Simulation summary

According to r²SCAN+rVV10, SbTeY (I4/mmm) has a reflectivity for light of wavelength 450 nm of 39 %, a reflectivity for light of wavelength 550 nm of 34 %, a reflectivity for light of wavelength 633 nm of 33 % and a reflectivity for light of wavelength 650 nm of 35 %.
According to HSE06, PbCuTe2O7 (Pbcm) has a calculated min. direct gap of 3.52 eV and a calculated band gap in the presence of spin-orbit coupling of 3.48 eV.
At the r²SCAN shifted to the HSE06 gap level, ScOF (P21/c) shows a direct optical absorption onset E_onset at 1 μm⁻¹ of 6.58 eV, a calculated E_onset − E_g of 0.04 eV, a direct optical absorption onset E_onset at 10 μm⁻¹ of 6.67 eV, an α_direct at λ = 589 nm of 0.00 per μm and an ideal solar cell efficiency for a 0.5 μm thick absorber with direct absorption only of 0.0 %.
At the r2SCAN level, Al8Ir2V (Immm) shows a minimum Ir–Al interatomic distance of 2.57 Å and a minimum V–Al interatomic distance of 2.61 Å.